DFT results

C on S's site beside a vacancy of S across the layer in free-standing monolayer 2H-WS2 by rev-vdW-DF2 (remark: not checked against measurements) -> binding energy (positive if they attract) (between neutral defects) 1.08 eV